Calculated properties

r2SCAN on HSE06 geometries gives the F_O-Nb_Zr associate in monoclinic ZrO2 (charge +1, spin 1/2, on the O site with 3 Zr at a mean 2.09 Å, about C1 symmetry, nucleus: Zr with 7 O at 2.05 to 2.31 Å, 3.5 Å from the atom with the most spin) (remark: hardly checked against measurements for such a metal; the isotropic part is numerically unsure by about 3 MHz; the isotropic part lacks core polarization; in a test radical the isotropic part was over 25% off the all-electron value) a ⁹¹Zr Fermi contact term A_iso of -4.43 MHz. DD-PBE0 on HSE06 geometries gives the Sr_Hf-Ti_Hf associate in HfZrO4 (space group Pc, no. 7) (polar orthorhombic phase, Hf and Zr in alternate (001) planes, charge -1, spin 1/2, about C1 symmetry, nucleus: Zr with 7 O at 2.02 to 2.30 Å, 3.97 Å from the atom with the most spin) (remark: this charge is never the stable one; the isotropic part is numerically unsure by about 3 MHz; the isotropic part lacks core polarization) a ⁹¹Zr Fermi contact term A_iso of -18.8 MHz.